Q: What does WC give for SnPtS2Te2 (space group Imm2, no. 44) (+1% uniaxial strain along [010])?
A: The density of states within about 0.4 eV of the Fermi level is 0.248 states/eV per atom.

Q: What does HSE give for In2AlP2As (space group P3m1, no. 156) (+0.8% biaxial strain in the (0001) plane)?
A: The strain normal to the (0001) plane is -0.405 %.